1. Q³ α-cristobalite SiO2(101) surface (4.9 SiOH nm⁻²), band of the Si-O stretch of OH bonded to Si and Sn (one mode per cell) at the reacting site before the step Sn-O-H* + HfCl4 → Sn-O-HfCl3* + HCl (earlier: SnCl4 binds at O-H and loses Cl as HCl, then H2O replaces the grafted group's Cl with OH, releasing HCl (three times)), computational cell 1.6 nm² in area: r²SCAN+rVV10 mean length of the stretching bonds 1.674 Å, Cartesian force constant between the bond's two atoms (along the bond) 19.1 eV/Å²